First-principles data

formula & method & optical emission energy [eV] \\
\hline
{Ca9Lu3}[Al8](Si9Al3)O48:Ce & ΔSCF with PBEsol & 2.521 \\
{Y9Ca3}[Hf4Mg4](Al9Si3)O48:Ce & ΔSCF with PBEsol & 2.423 \\
(Ca$_{11}$Y$_{1}$)(Al$_{8}$)(Si$_{11}$Al$_{1}$)O$_{48}$:Ce garnet & ΔSCF with PBEsol & 2.547 \\
(Lu$_{6}$Ca$_{4}$Y$_{2}$)(Al$_{4}$Hf$_{4}$)(Al$_{12}$)O$_{48}$:Ce garnet & ΔSCF with PBEsol & 2.630 \\
(Ca$_{8}$Lu$_{4}$)(Hf$_{8}$)(Al$_{12}$)O$_{48}$:Ce garnet & ΔSCF with PBEsol & 2.862 \\